Simulation summary

## amorphous Hf50Nb38Ta12 oxide
r2SCAN with HSE06's shift results
remark: a learned potential made the glass
theoretical optical band gap Eg from the Tauc plot: 4.46 eV
index of refraction (n) for 633 nm light: 2.111

## amorphous Hf56La44 oxynitride with 26% N
r2SCAN with HSE06's shift results
remark: a learned potential made the glass
theoretical optical band gap Eg from the Tauc plot: 3.60 eV
index of refraction (n) for 633 nm light: 2.240